DFT results

Y3GaN [Pm-3m, cubic], +1.6% uniaxial strain along [001] | GGA-PBEsol | resistivity from phonons at 300 K (in the basal plane) 26.29 μΩ cm | resistivity from phonons at 300 K (along c) 26.39 μΩ cm | electron-phonon coupling constant λ 0.233 | electrons' mean free path at 300 K 8.994 nm
Fe2Pd4CuPt [Cmmm] | vdW-DF-cx | magnetic moment 0.96 μB per atom
Li2BaCaSb2 [P-3m1, trigonal] | HSE06 | lowest optical phonon at the zone centre (negative if imaginary) 71.03 cm⁻¹
Be2Pb2P3Sb [C2, monoclinic] | GGA-PBEsol | lowest optical phonon at the zone centre (negative if imaginary) 57.23 cm⁻¹